DFT results

Formula  Space group  System  Theory  Remark  Result
HfSi  Cmmm, #65  -  PBEsol  -  near-Fermi-level density of states (DOS, window half-width ≈ 0.2 eV) 0.407 states/eV per atom
h-BN  P6₃/mmc, #194  pressurized to 1.5 GPa  LDA  doubtful  hole conductivity effective mass (directional harmonic mean) 0.864 m₀